We ran HSE06 on r²SCAN geometries on an O atom (bonded to 2 In and 1 Zn; 3.71 Å from the defect) at an O vacancy (charge 0; the missing O was bonded to 1 Ga and 2 Zn; nearest metals Ga at 1.4 Å, Zn at 1.6 Å, Zn at 2.4 Å, Zn at 3.2 Å and In at 3.5 Å) in amorphous InGaZnO₄ with a low mass density of 5.24 g cm⁻³ (remark: such values missed their lab check; a learned potential made the glass) and found that its ¹⁷O QCC (C_Q) is 5.13 MHz.